Computed values

AlEt3 adsorbed on Ge(100)-(2×1), with one H on each dimer atom (0.78 intact molecules per nm²) was studied in r2SCAN+rVV10, where its shortest bond from adsorbate Al to surface H equals 1.94 Å and its largest change in aluminum-carbon bond length on adsorption equals 0.017 Å.
an isolated pair of neutral Na and Ru atoms (lowest electronic state found, head-on collision, by centre-of-mass energy) was studied in scalar-relativistic ωB97M-V (remark: not checked against measurements), where its turning-point distance for a collision energy of 1000 eV equals 0.4926 Å and its turning-point distance for a collision energy of 3000 eV equals 0.3241 Å.
MoO2Cl2 adsorbed on a full inhibitor layer of acetic acid (bound by AcOH + OH* → C2H3O2* + H2O; 3.4 per nm²), less one molecule per cell, on model native oxide of W: a-WO3, 4.1 OH nm⁻² (1.46 nm² surface unit cell) was studied in transition-state theory on optB88-vdW//r2SCAN+rVV10 (remark: not checked against measurements; one patch of a glass that a learned potential made; with estimated vibrations), where its Arrhenius activation energy for molecular desorption (400 °C) equals 0.80 eV, its log10 of the first-order rate constant for molecular desorption in s⁻¹ at 250 °C equals 9.7, its log10 of the first-order rate constant for molecular desorption in s⁻¹ at 400 °C equals 11.5 and its log10 of the first-order rate constant for molecular desorption in s⁻¹ at 550 °C equals 12.5.
An O atom (bonded to 3 In and 1 Zn at 1.99 to 2.27 Å) in amorphous InZnO_x (In/Zn = 1/1) (defect-free, melt-quenched sample 2) was studied in LAK on r2SCAN geometries (remark: such values missed their lab check; a learned potential made the glass), where its nuclear quadrupole coupling constant C_Q of ¹⁷O equals -0.93 MHz.
Within transition-state theory on HSE06-D3(BJ)//r2SCAN+rVV10, the reaction [C6H6N]* + AlMe2(OiPr) → Me* + [C6H6N]AlMe(OiPr) (AlMe2(OiPr) = isopropoxodimethylaluminium) at a full inhibitor layer of aniline (bound by aniline + OH* → C6H6N* + H2O; 4.5 per nm²) on a-Al2O3 (7.2 OH/nm²) (1.11 nm² slab cell, gas phase at 10 Pa) (remark: not checked against measurements; a higher saddle may lie on the way; an unconfirmed saddle; one patch of a glass that a learned potential made; the slab has a lower form; with estimated vibrations) is found to have a log10 k_fwd (k_fwd in s⁻¹, adsorbed reactant) at 250 °C of -18.5.
Within LAK on r2SCAN geometries, an O atom (bonded to 2 Ga and 1 Zn; 3.45 Å from the defect) at interstitial H (charge -1; as H on metal; nearest metals In at 1.7 Å, Ga at 2.8 Å, Ga at 3.5 Å and Zn at 3.7 Å) in low-density amorphous structure of InGaZnO4 at 4.75 grams per cubic centimetre (remark: such values missed their lab check; a learned potential made the glass; usually not the lowest form at this charge) is found to have a nuclear quadrupole coupling constant C_Q of ¹⁷O of 4.39 MHz.
a free pair of neutral boron and tungsten atoms (lowest state found, φ defined by V(r) = (Z_1Z_2e²/4πε_0r)φ(r)) was studied in scalar-relativistic r2SCAN (remark: not checked against measurements), where its Coulomb screening factor for atoms 0.15 Å apart equals 0.304, its Coulomb screening factor for atoms 0.2 Å apart equals 0.223, its Coulomb screening factor for atoms 0.25 Å apart equals 0.170, its Coulomb screening factor for atoms 0.3 Å apart equals 0.133, its Coulomb screening factor for atoms 0.35 Å apart equals 0.105 and its Coulomb screening factor for atoms 0.4 Å apart equals 0.0835.
Within rev-vdW-DF2, the band of the torsion of CH3 bonded to N (3 modes per cell) at the reacting site after the step O-H* + HfCp(NMe2)3 → O-Hf(C5H5)(NMe2)2* + HNMe2 on (101)-oriented alpha-cristobalite SiO2 with 4.9 Q3 Si-OH surface sites per nm² (1.6 nm² supercell) (remark: not checked against measurements; the product may have lower forms; less sure, as it couples to atoms that were held) is found to have an infrared intensity I_⊥ (per cell, field perpendicular to the surface plane) of 8.6 km/mol.
Within ωB97M-V/SMD//B3LYP-D4, the aqueous oxidation of the Si-H bond of Si(SiH3)(NH2)(OH)-H (a cluster model of silicon with nitrogen) by peracetic acid (stepwise oxidation mechanism, 3 additional explicit waters, etchant concentration 1 mol/L) (remark: this method missed its lab check; probably overstates the barrier, as another protonated group would leave first) is found to have a ΔG‡ component at 25 °C from the electronic energy in vacuum of 92.8 kJ/mol, a contribution of implicit solvation to the free energy of activation at 25 °C of -31.9 kJ/mol, a ΔZPE term of the free-energy barrier ΔG‡ at 25 °C of -5.4 kJ/mol, a thermal enthalpy correction to ΔG‡ (excluding ZPE) at 25 °C of -1.7 kJ/mol and an activation entropy term −TΔS‡ at 25 °C of 2.5 kJ/mol.
thermal Ru ALD on the Ru(0001) surface with Ru(PhEt)(1,3-CHD) precursor followed by O3 co-reactant (doses: 10 Pa for 2 s then 100 Pa for 10 s, with 5 s purges, PhEt: ethylbenzene, chd: 1,3-cyclohexadiene) was studied in a mean-field microkinetic model on rev-vdW-DF2 (worse than guessing on published processes) (remark: this model missed its lab check; the model has no sink for the precursor's carbon, so any that stays limits growth; no sign that the precursor is stable; rests on which adsorbates are assumed to crowd each other; the precursor may go on decomposing, so the real window may end far lower; the film may be impure), where its T_max of the ALD window (temperature scan from 50 to 400 °C) equals 400 °C.
Within LAK on r2SCAN geometries, an O atom (bonded to 1 In, 1 Ga and 2 Zn; 3.01 Å from the defect) at an O vacancy (charge +2; the missing O was bonded to 2 In, 1 Ga and 1 Zn; nearest metals In at 2.4 Å, In at 2.5 Å, Zn at 2.6 Å, Ga at 2.8 Å and Zn at 2.9 Å) in amorphous phase of In-Ga-Zn-O with 2:1:3 cation stoichiometry (remark: such values missed their lab check; a learned potential made the glass; the sign means little, as η is near 1) is found to have a nuclear quadrupole coupling constant C_Q of ¹⁷O of -1.32 MHz.
Within RPBE//rev-vdW-DF2, AlBr on Al-terminated Al3Ta(110) (remark: the same calculation in rev-vdW-DF2 missed its lab check; the surface itself rearranges; some starts fell apart, so it may be short-lived) is found to have a binding energy to the surface (negative if bound) of -1.14 eV and a formation energy with Al(s), HBr(g) and H2(g) as reference states of -0.83 eV.
Within binary-encounter-Bethe (BEB) theory on Hartree-Fock orbitals with an ωB97M-V threshold, gaseous Ru(CO)4(CNMe) (name: tetracarbonyl(methyl isocyanide)ruthenium) (remark: not checked against measurements; Hartree-Fock's electronic state may differ from DFT's) is found to have a σ_ion (total, electron impact, 8 eV) of 0.121 Å², a σ_ion (total, electron impact, 10 eV) of 0.863 Å², a σ_ion (total, electron impact, 12 eV) of 1.65 Å², a σ_ion (total, electron impact, 15 eV) of 2.95 Å², a σ_ion (total, electron impact, 20 eV) of 6.12 Å² and a σ_ion (total, electron impact, 30 eV) of 12.7 Å².
Within rev-vdW-DF2 on r2SCAN+rVV10 geometries, one HF molecule in Si27C18O45H54 model of porous organosilicate glass (SiCOH) with two methyls for every three silicon atoms (at one supercell's bottleneck, with a closest H–O contact of 2.27 Å and its centre 2.59 Å from the nearest atom of the empty host) (remark: not checked against measurements; the glass is a bond-switching model; a lower path may be missing) is found to have an E_a for permeation (highest transition state on the easiest route through the glass vs. the free gas) of -0.17 eV and a diffusion barrier (highest point on the lowest-barrier path through the glass, relative to the lowest-energy site) of 0.32 eV.
Within LAK on r2SCAN geometries, an O atom (neighbours Ga at 1.90 Å (which has 3 O), Zn at 1.98 Å (4 O), Zn at 2.08 Å (4 O), Zn at 2.09 Å (4 O); 3.1 Å from the defect) at an O vacancy (charge +1; the missing O was bonded to 2 Ga and 2 Zn; nearest metals Ga at 1.8 Å, Ga at 1.8 Å, Zn at 2.3 Å, Zn at 2.4 Å and Zn at 3.5 Å) in amorphous GaZnO_x (Ga/Zn = 1/1) (remark: a learned potential made the glass; this form is never the stable one in HSE06) is found to have a s-projected atomic spin population (PAW sphere) of 0.006 electrons and a p component of the local spin magnetization in the PAW sphere of 0.053 electrons.
Within r2SCAN + T-matrix and Boltzmann transport, H substituting for P (HP) in zinc blende InP (F-43m, cubic) (charge state +2, off-center H, free-carrier scattering neglected, defect concentration 1×10²⁰ cm⁻³) (remark: this method missed its lab check on dopants that give free carriers; the defect's scattering is probably a little low) is found to have a mean phonon scattering rate at 0.5 THz due solely to defect-induced IFC changes of 0.35 ns⁻¹, a mean phonon scattering rate at 1 THz due solely to defect-induced IFC changes of 13 ns⁻¹, a mean phonon scattering rate at 1.5 THz due solely to defect-induced IFC changes of 130 ns⁻¹, a mean phonon scattering rate at 2 THz due solely to defect-induced IFC changes of 74 ns⁻¹ and a mean phonon scattering rate at 3 THz due solely to defect-induced IFC changes of 95 ns⁻¹.
the Si–O bond-breaking reaction of HF with the hafnium silicate cluster Si(OH)3-OHf(OH)3 in water (associative pathway, 3 additional explicit waters, etchant concentration 1 mol/L) was studied in ωB97M-V/SMD//B3LYP-D4 (remark: this method missed its lab check; includes the metal's uptake of water; the metal may hold too few waters; forms with a further bridge, which can be much lower, were left out), where its Gibbs free energy of association of the separated reactants into the reactant complex at 25 °C equals -62.3 kJ/mol, its ΔG_TS1 relative to the sum of the isolated reactants (Si–F bond making, T = 25 °C) equals -21.0 kJ/mol, its ΔG of the first intermediate (adduct) vs. separated reactants at 25 °C equals -28.9 kJ/mol, its ΔG(separated reactants → TS2) at 25 °C with 2 H transfers in TS2 equals 1.3 kJ/mol, its relative Gibbs energy of the adduct INT2 (25 °C, separated reactants as zero) equals -44.8 kJ/mol and its Gibbs free energy change from the isolated reactants to transition state 3 (silicon–oxygen bond scission) at 25 °C equals -15.9 kJ/mol.
Within B2GP-PLYP-D3(BJ)//ωB97X-D3(BJ), the gas-phase dissociative electron attachment e⁻ + AlMeCl → AlMe + Cl⁻ (remark: not checked against measurements) is found to have a thermochemical threshold E_th(0 K) of 0.11 eV.
a single Ir adatom on fcc Co(111) was studied in RPBE, where its d_TS(ad–Co), shortest, lowest-barrier hop equals 2.32 Å, its height h at the TS of the most favorable hop, above the top atom of the clean surface equals 1.82 Å, its Bader charge at the transition state of the lowest-barrier hop equals -0.46 e and its magnitude of the adatom's Hirshfeld spin moment at the transition state of the lowest-barrier hop equals 1.47 μB.
The reaction Al* + 3 F* + CO(g) → Al vacancy + AlF3(CO)(g) at a top Al atom (originally bonded to 5 F) on α-AlF3(01-12) at its fivefold site (1.92 nm² cell) was studied in HSE06-D3(BJ)//r2SCAN+rVV10 (remark: not checked against measurements), where its overall reaction energy, normalised to the number of atoms removed equals 4.54 eV.
Within transition-state theory with Eckart tunneling on PBE0-D3(BJ)//ωB97X-D3(BJ), the gas-phase reaction TiCl4 + cyclo[CH2SiH2CH2SiH2] → Ti(CH2SiH2CH2SiH2Cl)Cl3 (second reactant: a molecular model of a carbosilane ring of two Si; surface modeled: a low-k organosilicate) (remark: not checked against measurements; another of the model's groups binds in the highest saddle, which may lie too low) is found to have a log10 of the high-pressure-limit rate constant (cm³ molecule⁻¹ s⁻¹) at 100 °C of -31.5, a log10 of the high-pressure-limit rate constant (cm³ molecule⁻¹ s⁻¹) at 200 °C of -28.0, a log10 of the high-pressure-limit rate constant (cm³ molecule⁻¹ s⁻¹) at 300 °C of -25.7 and a log10 of the high-pressure-limit rate constant (cm³ molecule⁻¹ s⁻¹) at 400 °C of -24.0.
A top Ga atom (originally bonded to 3 F and 2 O) carrying 2 SCH3 (the surface has 2 F fewer) on fluorinated (010)-oriented beta-phase Ga2O3, fluorine areal density 11.6×10¹⁴ cm⁻² (surface unit cell of 1.37 nm²) was studied in r2SCAN+rVV10 (remark: a state may be metastable; the surface is metastable, as it has a lower form), where its Bader atomic charge of Ga equals 1.88 e, its total ligand charge from Bader analysis equals -0.60 e, its outward displacement of the Ga atom equals 0.16 Å, its shortest gallium–surface bond length equals 1.87 Å and its number of bonds still linking the Ga atom to the surface equals 4.
Within HSE06 on r2SCAN geometries, a Zn atom (bonded to 4 O; to 5 O without the defect; 2.07 Å from the defect) at an O vacancy (charge 0; the missing O was bonded to 1 In and 3 Zn; nearest metals Zn at 1.7 Å, In at 1.9 Å, Zn at 2.1 Å, Zn at 2.4 Å and Zn at 3.2 Å) in amorphous In-Zn oxide (In:Zn = 1:3) (remark: such values missed their lab check; a learned potential made the glass; it may ionize in a larger cell; the sign means little, as η is near 1) is found to have a ⁶⁷Zn NQCC (C_Q) of 25.0 MHz.
Within HSE06 (relaxed in HSE06), interstitial F in a non-crystalline In-Ga-Zn mixed oxide (In:Ga:Zn = 2:1:1 by moles of metal) (at a site where it rests at charge -1 as a fluoride ion, with F bonded to In at 2.17 Å, Zn at 2.46 Å, In at 2.48 Å, In at 2.56 Å, Fermi level at the conduction band minimum, against ½F2) (remark: a learned potential made the glass; not checked against measurements; one site in one model) is found to have an energy of formation for charge state -1 of -3.09 eV.